First-principles data

Calculations on gaseous TaCl(NH2)⁺ (triplet, cation of: amidochlorotantalum) with r²SCAN-D4//ωB97X-D3(BJ) (remark: the singlet is spin-contaminated, so the true gap is probably about twice this; a ground state's spin is unsure) yield a singlet energy relative to the triplet (without ZPE) of 0.14 eV.
With ωB97M-V//ωB97X-D3(BJ), we obtain for the gas-phase dissociative ionization e⁻ + Mo(iPr)Cl5 → MoCl5⁺ + iPr + 2 e⁻ (remark: not checked against measurements; far from the other functionals) a thermochemical onset at 0 K of 9.92 eV.
Calculations on a free-standing (111) film of 5 cation layers cut from monoclinic (P21/c) Hf0.5Zr0.5O2 (Hf and Zr in alternate planes, with 2 H2O taken up on each face per 49 Å² cell) with LDA on r²SCAN+rVV10 geometries (remark: not checked against measurements) yield a ΔE vs. bulk m-phase (P21/c) and free H2O at 0 K of 74.7 meV per cation.
Calculations on Al0.67Sc0.33N in the NaCl (B1) structure containing 2.08% lanthanum on the metal sites (stress-free, one quasi-random Al31Sc16LaN48 cell) with HSE06 on r²SCAN+rVV10 geometries (remark: not checked against measurements) yield a valence-band-edge shift from the wurtzite phase, referenced to the anions of 1.25 eV and a shift of the conduction band minimum from its wurtzite-phase value, referenced to the anions of -0.86 eV.
With rev-vdW-DF2, we obtain for Ru(cyclo-CH2CHCHCHCHCH)* → Ru* + cyclo-CH2CHCHCHCHCH* on Ru(10-15) (remark: this method missed its lab check; DFT didn't follow the whole path) a reaction barrier measured from the adsorbed reactant of 1.11 eV.
With rev-vdW-DF2, we obtain for an adlayer of CH3 on Si-terminated CoSi2(111) (1.12 nm² cell) (remark: not checked against measurements) a mean adsorption energy per adsorbate at 0.9 per nm² (negative values mean binding) of -2.35 eV.
Calculations on F on O's site in amorphous In-Ga-Zn oxide (In:Ga:Zn = 4:2:3) (at an O site originally bonded to Ga at 1.83 Å, Zn at 2.03 Å, In at 2.18 Å) with HSE06 hybrid DFT (remark: a learned potential made the glass; not checked against measurements; one site in one model) yield an energy of the oxygen vacancy filling reaction with half a molecule of F2 (defect charge 0 unfilled and +1 filled, Fermi level at the conduction band minimum, negative if favoured) of -4.99 eV and an energy of the oxygen vacancy filling reaction with half a molecule of F2 (defect charge +2 unfilled and +1 filled, Fermi level at the conduction band minimum, negative if favoured) of -4.96 eV.
With RPA@PBEsol//r²SCAN+rVV10, we obtain for adsorbed MoF6 on the distorted bare c-TaN(100) surface (coverage 0.65 per nm², intact) (remark: not checked against measurements; the thin slab distorts; the surface is metastable, as it has a lower form; at best metastable, as a reacted form is lower in r2SCAN+rVV10) an adsorption energy (negative if bound) of -5.77 eV.